Computed values

Y₄SnTe₃ (Cmmm) was studied in r2SCAN, where its intermediate principal plasma energy normalized to the largest equals 0.99, its solar absorptivity of a planar surface equals 59 %, its daylight transmittance at a film thickness of 10 nm equals 46 %, its −ε_1/ε_2 at 300 nm equals 0.00, its reflectance at 300 nm equals 32 % and its reflectivity difference ΔR between polarisations at λ = 300 nm equals 2 points.
Within r2SCANh, HoTiTaO₆ (P2₁/c) is found to have a formation energy per atom of -3.5 eV/atom.
Within Boltzmann equation in r2SCAN+U, Cs2LiMnO4 (Cmc21) is found to have a coherence fraction κ_C/κ_L at 300 K (r2SCAN+U, BTE) of 16.51 % and a mean relative phonon linewidth at 300 K (r2SCAN+U) of 4.3 %.
Within r2SCAN+rVV10, Pm₆HgSe₄ (Cmcm) (remark: 4f moments left out; the magnetic order is undecided) is found to have a maximum magnetic moment on an individual atom of 0.07 μB, a net magnetization of 0.03 T and a magnitude of the spin polarization at the Fermi level of 2 %.
Within G0W0@r2SCAN, Mg₂Pt₂Ga (Immm) is found to have an inelastic lifetime τ of 2 eV electrons in the G0W0 approximation of 7.1 fs, an electron IMFP at 2 eV (G0W0) of 6.4 nm, an electron IMFP at 5 eV (G0W0) of 2.3 nm, a hot-hole lifetime at 2 eV (G0W0) of 12.4 fs and a hot-hole inelastic mean free path λ_h at 2 eV from one-shot GW of 5.6 nm.
Ca4CrN4 (Pnma) was studied in r2SCAN, where its mass per unit volume equals 3.00 g cm⁻³, its energy relative to competing phases equals 48 meV/atom and its atomization energy per atom equals 4.49 eV/atom.
Within r2SCAN, wurtz-stannite Cu₂FeSiS₄ is found to have a modulus of elasticity in shear of 34 GPa and an E of 90 GPa.
Within r2SCAN+rVV10, In₅Bi₂Te (I4/mcm) is found to have a plasma frequency for light polarized along a of 4.14 eV, a ħω_p,b of 4.14 eV, an ω_p,c of 2.63 eV and a plasma frequency maximized over polarization directions of 4.14 eV.
Within r2SCAN, NbO(AsO4) (Pnma) is found to have a reflectivity at 58.4 nm (TDDFT) of 4.4 %, a reflectivity at 30.4 nm (TDDFT) of 0.63 %, an attenuation length at a wavelength of 58.4 nm from time-dependent DFT of 11.9 nm and an attenuation length at a wavelength of 30.4 nm from time-dependent DFT of 16.7 nm.
SiPN₃ (P2₁) was studied in Boltzmann equation in r2SCAN, where its ratio of coherence conductivity κ_c to total lattice thermal conductivity κ_L at 300 K (BTE with the r2SCAN functional) equals 0.10 %, its lattice thermal conductivity anisotropy ratio κ_max/κ_min at 300 K (BTE, r2SCAN) equals 1.12, its lattice thermal conductivity along the least conductive direction at 300 K (BTE, r2SCAN) equals 105.97 W m-1 K-1, its r2SCAN BTE mode-averaged phonon linewidth normalized by frequency at 300 K equals 0.33 % and its r2SCAN direction-averaged lattice thermal conductivity κ_L at 300 K equals 112.5 W m-1 K-1.
a (130)-oriented Cu₂ZnSnTe₂Se₂ surface (C2) was studied in r2SCAN+rVV10, where its surface energy σ equals 0.5 J/m2.
Within r2SCAN+rVV10, DySnO₃Cl (C2/m) is found to have a mass per unit volume of 6.35 g cm⁻³ and an energy relative to competing phases of 48 meV/atom.
CaHf₁₅O₃₁ (P1) was studied in r2SCAN, where its formation energy per atom equals -3.7 eV/atom.
Ca₂Pd₄In₃ (C2/m) was studied in r2SCAN, where its modulus of elasticity in shear equals 22 GPa and its E equals 57 GPa.
CuSbS₃ (R-3) was studied in r2SCAN+rVV10, where its phonon thermal conductivity κ_ph in the direction where it is highest, from the Boltzmann equation with r2SCAN at 300 K equals 17.60 W m-1 K-1.
SrIr₂O₆ (P-31m) was studied in r2SCAN, where its mass per unit volume equals 7.46 g cm⁻³, its energy relative to competing phases equals 13 meV/atom and its atomization energy per atom equals 5.08 eV/atom.
MgSb₂Te₄ (R-3m) was studied in r2SCAN, where its incompressibility equals 23 GPa.
Sn₂Se₃ (P-3m1) was studied in r2SCAN+rVV10, where its mass per unit volume equals 6.03 g cm⁻³, its energy relative to competing phases equals 24 meV/atom, its atomization energy per atom equals 3.44 eV/atom and its N(E_F) equals 0.32 per eV per atom.
D022-TiGa₃ (I4/mmm) was studied in r2SCAN, where its average interband ε_2 from 800 to 2500 nm equals 16.5, its average 700–1350 nm optical absorption per particle volume for a small spherical nanoparticle in water equals 4.5 μm² per μm³ and its average 400–700 nm optical absorption per particle volume for a small spherical nanoparticle in water equals 7.4 μm² per μm³.
Within r2SCAN, the (10-11) surface of Hf5Al2C3 (R-3m) is found to have a surface energy σ of 2.3 J/m2.
olivine-type Mn₂SiS₄ was studied in Boltzmann equation in r2SCAN (remark: without scattering by spins), where its r2SCAN anisotropy ratio (max/min) of the lattice thermal conductivity κ_L at 300 K equals 1.98, its r2SCAN phonon thermal conductivity κ_ph in the direction of poorest heat conduction at 300 K equals 1.69 W m-1 K-1 and its orientation-averaged phonon thermal conductivity at 300 K from r²SCAN Boltzmann transport calculations equals 2.49 W m-1 K-1.
AgMgGaTe₃ (Cm) was studied in HSE06, where its computed band gap equals 1.0 eV.
Within r2SCAN+rVV10, a (001)-oriented AgIn₃P₂Te₂ surface (P-4m2) (remark: may be polar) is found to have a surface energy σ of 0.9 J/m2.
Sr₂GaN (Pnma) was studied in HSE06, where its computed band gap equals 0.0 eV.